Simulation summary

Compound & Space group & Method & E_form [eV per atom] \\
\hline
BiNaS2 & Fdd2 & r²SCAN & -0.9 \\
Ta3Fe4AlSb2 & P3m1 & r²SCAN & -0.2 \\
Y3Ir3Sn & Cmcm & r²SCAN & -0.9 \\
Ag3Ta4S8 & P63mc & r²SCAN & -0.9 \\